Simulation summary

We ran transition-state theory on rev-vdW-DF2 on a single Mo adatom on bare ZrN(100) (remark: the same calculation in r2SCAN+rVV10 missed its lab check on barriers; the program warned about an electronic state; the prefactor is assumed, and may be tenfold off) and found that its adatom hop rate per path along the easy diffusion direction at 25 °C is 1.8e-09 s⁻¹, its adatom hop rate per path along the easy diffusion direction at 100 °C is 4.8e-05 s⁻¹, its adatom hop rate per path along the easy diffusion direction at 250 °C is 5.8 s⁻¹ and its adatom hop rate per path along the easy diffusion direction at 400 °C is 4100 s⁻¹. When V_O with NH added, near the amorphous SiO$_{2}$/amorphous InGaZnO$_{4}$ interface (0.8 Å into the a-InGaZnO$_{4}$ from interface 1) is calculated with r2SCAN (remark: one site in one model; a lower structure may be missing; not checked against measurements), the energy of the passivating reaction with atom exchange against N$_{2}$ and H$_{2}$ molecules (negative when exothermic), Fermi level mid-gap in amorphous InGaZnO$_{4}$ is 0.06 eV and the energy of the passivation reaction with NH$_{3}$ that releases H$_{2}$ (negative = exothermic), E$_{F}$ at midgap of amorphous InGaZnO$_{4}$ is 1.05 eV. When a C atom (bonded to 3 H and C; 1.8 Å below the adsorbate-free surface's top heavy atom) of intact adsorbed Hf(MeCp)2Me(OMe) on dried non-crystalline SiO$_{2}$ with strained, surface-exposed Si and free OH at an areal density of 1.4 nm⁻² (adsorbate coverage of 0.69 per nm²) is calculated with PBEsol ΔSCF on r²SCAN+rVV10 geometries (remark: not checked against measurements; one small patch, and a learned potential made the glass; the surface is metastable, as it has a lower form), the core-level C 1s binding-energy shift (relative to C bonded to 3 H and C in gaseous Hf(MeCp)2Me(OMe)) is -0.69 eV. We ran r²SCAN+rVV10 on polar Pca2₁ HfO$_{2}$ containing Pb on 9.38% of cation sites together with compensating O-site vacancies on 4.69% of O sites (stress-free, Hf$_{29}$Pb$_{3}$O$_{61}$ SQS supercell, one configuration) (remark: not checked against measurements) and found that its computed energy band gap (counting any defect levels) is 3.31 eV. We ran ωB97M-V/SMD//B3LYP-D4 on the rupture of the Zr–N bond of ZrF$_{3}$-NHZr(OH)$_{3}$ (a molecular model of the oxidised surface of zirconium nitride) by the HF$_{2}$⁻ anion in water (explicit solvation by 3 further H2O, 1 mol dm⁻³ etchant, mechanism in which the metal first coordinates the new ligand) (remark: this method missed its lab check; includes the metal's uptake of water; the metal may hold too few waters; forms with a further bridge, which can be much lower, were left out) and found that its ΔE$_{elec}$ of the reactant complex vs. separated reactants is -236.5 kJ mol⁻¹, its electronic energy change from the separated reactants to the first transition state (forming the Zr-F bond) is -214.2 kJ mol⁻¹, its electronic energy of the 1st intermediate (target bond intact, non-water ligand added to the metal) minus the sum of the electronic energies of the isolated reactants is -297.0 kJ mol⁻¹, its E$_{el}$(TS2, Zr–F forming) − E$_{el}$(separated reactants) is -249.5 kJ mol⁻¹, its relative electronic energy of intermediate 2 with the bond uncleaved and a new ligand other than water at the metal center (separated reactants = 0) is -340.1 kJ mol⁻¹ and its relative electronic energy of TS3 (Zr-N scission, separated reactants set to zero) is -248.6 kJ mol⁻¹. When the reaction 2 MoO2Cl2(g) + SiH(CH3)3(g) → Mo(s) + MoOCl2(g) + SiCl2(g) + 3 CO(g) + 5 H2(g) is calculated with ωB97M-V with measured sublimation enthalpies (remark: this method missed its lab check), the reaction enthalpy ΔH at T = 298 K is 5.58 eV. When the gas-phase dissociation ZrCl3(NMe2) → ZrCl2(NMe2) + Cl is calculated with PBE0-D3(BJ)//ωB97X-D3(BJ) (remark: not checked against measurements), the bond strength (BDE, 0 K) is 4.96 eV. When an O atom (bonded to 1 In and 2 Zn; 3.73 Å from the defect) at interstitial H (charge -1; as a hydroxyl; nearest metals Zn at 2.4 Å, Zn at 2.5 Å, In at 2.6 Å, In at 2.6 Å and In at 2.8 Å) in amorphous indium-zinc oxide (1:2 In:Zn) is calculated with r2SCAN (remark: not checked against measurements; a learned potential made the glass; it may ionize in a larger cell; metals trap two of the electrons, and in HSE06 such forms are almost never as stable as charge +1; includes a lasting rearrangement of the glass; without the cell's charged background, about 0.2 eV higher per unit of positive charge; with the core hole its sign may differ), the O 1s XPS binding energy shift (initial-state approximation) referenced to the mean of all O sites in the defect-free film is -0.04 eV and the initial-state contribution to the O 1s binding energy shift, referenced to the same atom with no defect present is 0.04 eV.